First-principles data

SiC, Ge migration by the interstitial mechanism, 3C, charge 0
functional: RPA+ on r2SCAN's orbitals
remark: r2SCAN's gap at that k-point is only 0.19 eV in one structure, and the RPA is unsure at small gaps; r2SCAN's own value at that k-point differs by 0.56 eV from that with the cell's usual sampling, so the defect's levels disperse or its state differs; this method missed its lab check
migration barrier (in all three dimensions): 1.87 eV